Computed values

When CsRbPb2I6 (P4/mmm) is calculated with MACE-MPA-0+D3(BJ) (machine-learned potential) (remark: without LO-TO splitting), the top zone-centre optical mode is 130 cm-1.
When Hf2Zr3VN6 (C2) (uniaxially strained by -1.5% along [010]) is calculated with r2SCAN, the DOS near E_F (about ±0.4 eV) is 0.362 states/eV per atom, the strain energy E_s is 2.705 meV atom⁻¹ and the uniaxial stress (+ tensile, − compressive) is -5.167 GPa.